Computed values

When CsRhS2 [C2/m] is calculated with GGA-PBEsol (remark: doubtful), the mean electron mass is 0.36 m_e.

When a neutral interstitial O atom in In₅Ga₃P₈ [Cm] (32-atom supercell, elemental reference states) is calculated with HSE06 (remark: doubtful: it includes the strain energy of another functional's geometry), the defect formation energy is -1.53 eV.

When the (100) surface of MgRu2Sn2 [P4/mbm] (11.2 Å film) is calculated with r²SCAN, the mean distance to the nearest neighbour is 2.707 Å, the distance between the film's outermost nuclei is 9.700 Å and the shortest distance between two atoms is 2.640 Å.

When Hf substituting for Sc in ScAgZn2 [Fm-3m] (1 in 8) is calculated with HSE06, the density of states within about 0.4 eV of the Fermi level is 0.287 states/eV per atom.